DFT results

formula; space group; case; theory; result
LiMoPO; Pmma; (100)-plane biaxial strain: -2.4%; r²SCAN; "E_strain 10.64 meV/atom; average in-plane normal stress (+ tensile, − compressive) -4.863 GPa"
NbNi2; P63/mmc; -3% biaxial strain parallel to (0001), zero out-of-plane strain; CHGNet 0.3.0 (machine-learned potential); "E_strain 28.35 meV/atom; average in-plane normal stress (+ tensile, − compressive) -12.39 GPa"
ordered Ni3Si0.5Ge0.5; P4/mmm; +2% axial strain in the [100] direction; OFR2; "E_strain 2.694 meV/atom; uniaxial stress (+ tensile, − compressive) 4.594 GPa"
Cu2ZnSnS4; Pmn21; -1.2% biaxial strain in the (010) plane; r²SCAN; "E_strain 2.525 meV/atom; average in-plane normal stress (+ tensile, − compressive) -1.674 GPa"